Simulation summary

[Boltzmann equation in r²SCAN+rVV10] PdMgS2Cl2 in P-3m1, temperature: 300: average κL at 300 K (BTE, r2SCAN) = 23.01 W/(m·K), smallest principal value of the lattice thermal conductivity tensor at 300 K from the Boltzmann transport equation with r²SCAN = 0.90 W/(m·K), κ_lat anisotropy (most conductive over least conductive direction) at T = 300 K in r2SCAN with a dispersion correction = 38.0, r2SCAN+vdW average phonon linewidth-to-frequency ratio at 300 K = 1.1 %, fraction of the phonon thermal conductivity carried by interband tunneling at 300 K (r2SCAN BTE) = 0.0 %
[isotropic Eliashberg theory in PBEsol] SrCuAl2Si in I4mm: isotropic Eliashberg Tc = 0.0 K